Task: estimate the DFT-r2SCAN result for a neutral vacancy on the Fr sublattice in Fr2CuF5 (#123) (32-atom supercell).
Answer: electronic density of states near the Fermi level (within about 0.4 eV) 0.254 states/eV per atom, spin polarisation in the vicinity of the Fermi level 66.59 %, cell spin magnetic moment 4.715 μ_B and largest local spin magnetic moment μ_spin 0.774 μ_B

Q: What does DFT-r2SCAN give for a neutral vacancy on the H sublattice in Cs3H2F (#164) (supercell size: 24 atoms, reference: pure elements)?
A: The formation enthalpy is 0.9 eV.